Compound	System	Theory	Remark	d_min(P-Al) at the P solute [Å]	d_min(P-C) at the P solute [Å]	Voronoi volume of the P solute [Å³]
P substituting for Cu at the coincidence interface of Al-terminated θ-CuAl2(001) with two sheets of graphene	most stable site, one solute atom per 1.08 nm², matched at 3:20 surface cells, rotated by 15°, graphene strained by 3.5% and -0.4%	r2SCAN+rVV10	an idealized interface, with no sites tried inside the graphene	2.41	3.08	18.5